[r2SCAN+D4+SOC] Zn₆P₃BrCl₂ [No. 157] (remark: doubtful: the cell and its end members may not have kept one structure): E_mix (ref. Zn₂PBr and Zn₂PCl, both P3m1) = -0.177 meV per atom